* BaTl2 (space group P63/mmc, hexagonal): r2SCAN+rVV10 net magnetization 0.0 Bohr magnetons per atom
* YGaO3 (space group R3c, rhombohedral): r2SCAN meta-GGA net magnetization 0.0 Bohr magnetons per atom
* KBrO3 (potassium bromate) (space group R3m, rhombohedral): HSE06 hybrid DFT clamped-ion dielectric permittivity ε(∞) 2.48, wavenumber of the lowest optical phonon at the Γ point 78 cm⁻¹, maximum zone-center phonon frequency with LO-TO splitting 882 cm⁻¹
* NiZr2N2 (space group I4/mmm, tetragonal): r2SCAN meta-GGA net magnetization 0.0 Bohr magnetons per atom
* Y2Pb2Sn (space group P4/mmm, tetragonal): r2SCAN meta-GGA formation energy -0.5 eV atom⁻¹
* CsInSCl2 (space group Pnma, orthorhombic): r2SCAN+rVV10 pressure dependence of the mean index of refraction d⟨n⟩/dP 51.24 10⁻³ per GPa, maximum stress-optic coefficient 21.17 per TPa, maximum acousto-optical figure of merit n⁶p²/(ρv³) for longitudinal sound waves 79 10⁻¹⁵ s³/kg, max. Brillouin FOM (n⁷p²/ρv) 491.5 10⁻⁹ m² s/kg
* TiO2 (titanium dioxide) (space group Pnma, orthorhombic): DD-r2SCANH smallest vertical gap relative to the band gap Eg, both from DD-r2SCANH 0.00 eV
* PtZrSe4 (space group R-3m): r2SCAN+rVV10 shear modulus 20.1 GPa, elastic modulus 51.3 GPa
* CsHf(OH)5 (space group Cm, monoclinic): r2SCAN meta-GGA net magnetization 0.0 Bohr magnetons per atom
* CaTi3N4 (space group R-3m, rhombohedral): PBEsol, quasi-harmonic to first order average linear thermal expansion coefficient at 300 K (PBEsol) 8.7 ppm/K, linear thermal expansivity α averaged from 300 K to 1000 K using the PBEsol functional 10.4 ppm/K, average Grüneisen parameter at 300 K (PBEsol) 1.98
* Sr2La3N3H4 (space group I4/mmm, tetragonal): an independent-particle absorption spectrum (r2SCAN, shifted to G0W0's gap) variation of the optical absorption onset with polarisation 0.30 eV, theoretical maximum solar cell efficiency for a film 500 nm thick 29.7 %, optical absorption coefficient α at 1064 nm 2.93 per μm, birefringence Δn at 1064 nm 0.011, n(1064 nm) 2.71, theoretical absorption onset relative to the band gap 0.03 eV
* MgTi2O2(AsO4)2 (space group P21/c, monoclinic): an independent-particle absorption spectrum (r2SCAN, shifted to HSE06's gap) birefringence Δn at 589 nm 0.171, n(589 nm) 1.92, theoretical absorption onset relative to the band gap 0.12 eV